DFT results

1. SrAgRhH₆ in F4̄3m: MS2 E_form -0.3 eV/atom